{"formula": "Ni3Si", "sg": "Pm-3m, #221", "case": "+1% (001) biaxial strain", "xc": "PET-OMat-S (machine-learned potential)", "average volume per atom [Å³ per atom]": 10.8}